Simulation summary

Within r2SCAN meta-GGA, Sb1 Se2 Tl1 (R3m, #160) is found to have an ε_∞ of 16.73, a lowest optic-mode frequency ω_opt,min of 41 cm^-1, a frequency of the highest optical mode at the Γ point (LO–TO splitting included) of 186 cm^-1, a highest principal index of refraction of 4.11 and an average transverse effective charge of antimony of 5.68 e.

Within r2SCAN meta-GGA, grumiplucite (Bi2HgS4) (C2/m, #12) is found to have an ε_∞ of 10.02.